amorphous Ge26As19Sn5Te50 was studied in r2SCAN+rVV10 (remark: a learned potential made the glass), where its volumetric mass density equals 5.351 g/cm^3, its elastic modulus equals 24.262 GPa, its average coordination number equals 2.833, its average bond length equals 2.660 angstrom and its formation energy E_f equals 0.048 eV/atom. amorphous Ge50Sb13Si7S30 was studied in r2SCAN+rVV10 (remark: a learned potential made the glass), where its density d equals 4.29 g/cm^3. Within r2SCAN+rVV10, Al22.2Y13.2Sr5.8O58.8 glass (remark: a learned potential made the glass; this method failed its lab check; its conductivities tend to be low) is found to have a κAF(100 K) of 0.421 W/m·K, a κAF(150 K) of 0.590 W/m·K, a κAF(200 K) of 0.711 W/m·K, a κAF(250 K) of 0.796 W/m·K, a κAF(400 K) of 0.935 W/m·K and a κAF(500 K) of 0.978 W/m·K. Si17.6La11.6Ti6O64.7 glass was studied in r2SCAN+rVV10 (remark: a learned potential made the glass; this method failed its lab check; its conductivities tend to be low), where its harmonic Allen-Feldman heat conductivity at 300 K equals 0.680 W/m·K and its thermal diffusivity a (T = 300 K) equals 0.332 mm²/s. Within r2SCAN+rVV10, amorphous La/Al-doped Y2O3 (8 cation % La and 6 cation % Al) (remark: a learned potential made the glass) is found to have a mean Born effective charge of aluminum of 2.66 e, a mean Born effective charge of lanthanum of 4.01 e, a mean Born effective charge of oxygen of -2.44 e and a mean Born effective charge of yttrium of 3.69 e. Zn29.3Ge10.9In3.5O56.3 glass was studied in r2SCAN+rVV10 (remark: a learned potential made the glass; this method failed its lab check; its conductivities tend to be low), where its κAF(600 K) equals 0.779 W/m·K. Within r2SCAN+rVV10, SiN:H glass (38 at.% Si, 27 at.% N and 35 at.% H, 2.098 g/cc) (remark: a learned potential made the glass) is found to have a cv (harmonic, 100 K) of 0.255 J/(g K), a cv (harmonic, 150 K) of 0.423 J/(g K), a cv (harmonic, 200 K) of 0.582 J/(g K), a cv (harmonic, 250 K) of 0.726 J/(g K), a cv (harmonic, 300 K) of 0.851 J/(g K) and a cv (harmonic, 400 K) of 1.04 J/(g K). InSiSe glass (atomic ratio In:Si:Se = 19:17:64) was studied in r2SCAN+rVV10 (remark: a learned potential made the glass), where its density d equals 4.29 g/cm^3. Within r2SCAN+rVV10, GeSiSe glass (atomic ratio Ge:Si:Se = 50:14:36) (remark: a learned potential made the glass) is found to have a cv (harmonic, 100 K) of 0.224 J/(g K), a cv (harmonic, 150 K) of 0.278 J/(g K), a cv (harmonic, 200 K) of 0.308 J/(g K), a cv (harmonic, 250 K) of 0.325 J/(g K), a cv (harmonic, 300 K) of 0.335 J/(g K) and a cv (harmonic, 400 K) of 0.347 J/(g K). Within r2SCAN+rVV10, SiB0.127N0.139 glass (2.330 g/cc) (remark: a learned potential made the glass) is found to have a minimum thermal conductivity κ_min at 300 K from the Cahill model of 1.1 W/m·K, a Cahill-Pohl lower limit to the thermal conductivity at high T of 1.4 W/m·K, a vL of 7.93 km/s and a shear-wave velocity VS of 4.61 km/s. Within r2SCAN+D3, AsSbSe glass (atomic ratio As:Sb:Se = 17:23:60) (remark: a learned potential made the glass) is found to have an energy of formation of -0.111 eV/atom. GeTeSe glass (atomic ratio Ge:Te:Se = 23:38:39) was studied in r2SCAN+rVV10 (remark: a learned potential made the glass; this method failed its lab check; its conductivities tend to be low), where its κAF(100 K) equals 0.121 W/m·K, its κAF(150 K) equals 0.126 W/m·K, its κAF(200 K) equals 0.129 W/m·K, its κAF(250 K) equals 0.130 W/m·K, its κAF(400 K) equals 0.131 W/m·K and its κAF(500 K) equals 0.131 W/m·K.